Within r²SCAN+rVV10, NF$_{3}$-adsorbed hydroxylated wurtzite ZnO(0001) slab with 5.6 bridging OH/nm² (coverage 0.92 per nm², intact) (remark: the slab has an unscreened polarization field; at best metastable, as a reacted form is lower in r2SCAN+rVV10) is found to have a minimum non-bonding separation of adsorbate N from surface Zn of 2.90 angstrom and a largest F-N bond length change upon adsorption of 0.006 angstrom.